Calculated properties

Q: What does DFT-HSE06 give for a substitutional Ti impurity at the W site (Ti_W) (next to 12 V and 2 W) in V13W3 (Amm2, #38) (1-in-6 replacement) (remark: doubtful: it includes the strain energy of another functional's geometry)?
A: The substitution energy E_sub is 0.50 eV.

Task: estimate the MACE-MPA-0 (machine-learned potential) result for a substitutional Y impurity at the Zr site (YZr) in Hf6MnZr2 (P-62m, #189) (1-in-6 replacement).
Answer: substitution energy E_sub 0.40 eV

Q: What does DFT-HSE06 give for a substitutional Zr impurity at the Ti site (ZrTi) (site 2 of 2) in NTeTi3 (Cmcm, #63) (1-in-18 replacement)?
A: The substitution energy E_sub is -0.04 eV.

Q: What does DFT-PBEsol give for a substitutional Al impurity at the Mg site (AlMg) in MgNi4P2 (P42/mnm, #136) (1-in-4 replacement)?
A: The substitution energy E_sub is 1.09 eV.